Calculated properties

compound	space group	method	average volume per atom [Å^3/atom]
ScAuCd	P4/mmm	PET-OMAD-S (machine-learned potential)	19.1
CaPb2S3	I4/mmm	DFT (LDA)	24.4